DFT results

KNpGeO5 (C2/c)
functional: DFT (r2SCAN)
effective mass of holes at 17° to the bc-plane normal: 12 m_0
hole effective mass along the b axis: 29 m_0

CsKTcI6 (P312)
functional: hybrid DFT (HSE06)
calculated smallest valence-to-conduction band separation at the same k-point: 2.23 eV

LaMg3As3 (Pnma)
functional: DFT (r2SCAN)
V/N: 24.1 Å3/atom

K2LuIrO6 (Fm-3m)
functional: DFT (r2SCAN)
5d orbital population per Ir atom (occupied states): 5.8
band center ε_5d − EF of occupied Ir states: -5.85 eV
2p orbital population per O atom (occupied states): 4.9
band center ε_2p − EF of occupied O states: -2.82 eV

Li3FeV(PO4)2(OH)2 (P1)
functional: r²SCAN+U shifted to the HSE06 gap
n(0): 1.72
ε_inf: 2.96
index of refraction n for 589 nm light: 1.75
long-wavelength birefringence: 0.065
birefringence Δn at 589 nm: 0.094
absorption threshold for vertical transitions at α = 1 μm⁻¹: 3.43 eV

SrMgBiF (P4/nmm)
functional: r²SCAN+rVV10
valence-band separation Ev1 − Ev2: 0.00 eV

Li2ScNpF8 (C2)
functional: DFT (r2SCAN)
net spin moment: 0.33 μB/atom

Ba2Cd(OH)6 (P21/c)
functional: DFT (r2SCAN)
hole effective mass along the b axis: 4.1 m_0
m* of holes at 10° from the c-axis: 4.5 m_0
effective mass of holes at 10° to the bc-plane normal: 9.9 m_0